HSE06+D3 gives IBrCl₂ (space group P-1, No. 2) (8 GPa) a calculated electronic band gap of 2.09 eV.